orthorhombic silicon disulfide, In_Si, 1 of 16 replaced | r2SCAN+D3(BJ) | calculated width of the largest electronic gap close to EF: 3.044 eV | calculated energy separation between the highest filled and lowest empty states: 0.000 eV